DFT results

* MgPdZn2 (space group Pmmn): DFT-r2SCAN mean Bader charge (Mg) 1.59 e, mean Bader charge (Pd) -1.23 e, mean Bader charge (Zn) -0.18 e
* Cs2CuScBr6 (space group Fm-3m, cubic): r2SCAN+rVV10 mean Bader charge (Cs) 0.85 e, mean Bader charge (Cu) 0.65 e, mean Bader charge (Sc) 1.90 e, mean Bader charge (Br) -0.71 e
* LaCu2ZnGa (space group I-4m2, tetragonal): DFT-r2SCAN mean Bader charge (La) 1.54 e, mean Bader charge (Cu) -0.61 e, mean Bader charge (Zn) -0.11 e, mean Bader charge (Ga) -0.22 e
* C10H8N2O8 (space group P21/c): r2SCAN+rVV10 mean Bader charge (C) 0.60 e, mean Bader charge (H) 0.52 e, mean Bader charge (O) -1.09 e, mean Bader charge (N) -0.73 e
* Ba2Zn5Si3 (space group P4mm, tetragonal): DFT-r2SCAN mean Bader charge (Ba) 1.21 e, mean Bader charge (Zn) -0.03 e, mean Bader charge (Si) -0.75 e
* TlBi3O4I2 (space group Amm2, orthorhombic): DFT-r2SCAN mean Bader charge (Tl) 0.70 e, mean Bader charge (Bi) 1.83 e, mean Bader charge (O) -1.23 e, mean Bader charge (I) -0.63 e
* LaSc5Mg4 (space group P4/mmm, tetragonal): DFT-r2SCAN mean Bader charge (La) 0.02 e, mean Bader charge (Sc) 0.73 e, mean Bader charge (Mg) -0.89 e
* WCoP8 (space group P-31c): DFT-r2SCAN mean Bader charge (W) 1.05 e, mean Bader charge (Co) 0.24 e, mean Bader charge (P) -0.16 e
* ScNb3Se6 (space group P63/mcm, hexagonal): DFT-r2SCAN mean Bader charge (Sc) 1.75 e, mean Bader charge (Nb) 1.35 e, mean Bader charge (Se) -0.97 e
* TiRuAs (space group Pnma, orthorhombic): DFT-r2SCAN mean Bader charge (Ti) 1.43 e, mean Bader charge (Ru) -0.63 e, mean Bader charge (As) -0.79 e
* Cu3Al (space group Pmmm, orthorhombic): DFT-r2SCAN mean Bader charge (Cu) -0.50 e, mean Bader charge (Al) 1.51 e
* Ca2Cu3Ga6 (space group P-62m, hexagonal): DFT-r2SCAN mean Bader charge (Ca) 1.41 e, mean Bader charge (Cu) -0.61 e, mean Bader charge (Ga) -0.16 e
* KCoTc2O8 (space group P-3, trigonal): r2SCAN+U mean Bader charge (K) 0.89 e, mean Bader charge (Co) 1.48 e, mean Bader charge (Tc) 2.50 e, mean Bader charge (O) -0.92 e
* Cs2RbAg2F7 (space group I4/mmm, tetragonal): DFT-r2SCAN mean Bader charge (Cs) 0.91 e, mean Bader charge (Rb) 0.91 e, mean Bader charge (Ag) 1.20 e, mean Bader charge (F) -0.73 e
* YScMg4Zn2 (space group P-4m2, tetragonal): DFT-r2SCAN mean Bader charge (Y) 1.18 e, mean Bader charge (Sc) 1.15 e, mean Bader charge (Mg) 0.66 e, mean Bader charge (Zn) -2.47 e
* La8Sb4AsSe3 (space group R-3m): r2SCAN+rVV10 mean Bader charge (La) 1.59 e, mean Bader charge (Sb) -1.65 e, mean Bader charge (As) -1.77 e, mean Bader charge (Se) -1.45 e
* Tl3IF2 (space group P21/m, monoclinic): r2SCAN+rVV10 mean Bader charge (Tl) 0.73 e, mean Bader charge (I) -0.62 e, mean Bader charge (F) -0.79 e
* In3Te (space group R-3m, rhombohedral): r2SCAN+rVV10 mean Bader charge (In) 0.23 e, mean Bader charge (Te) -0.70 e
* LaRu2AsN (space group Cmcm, orthorhombic): DFT-r2SCAN mean Bader charge (La) 1.65 e, mean Bader charge (Ru) 0.04 e, mean Bader charge (As) -0.43 e, mean Bader charge (N) -1.30 e
* Mn2Ru(CN)6 (space group P-31m, trigonal): DFT-r2SCAN mean Bader charge (Mn) 1.58 e, mean Bader charge (Ru) 1.11 e, mean Bader charge (C) 0.88 e, mean Bader charge (N) -1.59 e
* LaIrSi3 (space group I4mm): DFT-r2SCAN mean Bader charge (La) 1.57 e, mean Bader charge (Ir) -2.14 e, mean Bader charge (Si) 0.19 e
* SrPd6Si4 (space group P-6m2, hexagonal): DFT-r2SCAN mean Bader charge (Sr) 1.38 e, mean Bader charge (Pd) -0.52 e, mean Bader charge (Si) 0.43 e
* CuP4Se3Cl (space group P21/c, monoclinic): r2SCAN+rVV10 mean Bader charge (Cu) 0.55 e, mean Bader charge (P) 0.19 e, mean Bader charge (Se) -0.22 e, mean Bader charge (Cl) -0.64 e
* ZrIrBi (space group F-43m): DFT-r2SCAN mean Bader charge (Zr) 1.68 e, mean Bader charge (Ir) -1.67 e, mean Bader charge (Bi) -0.01 e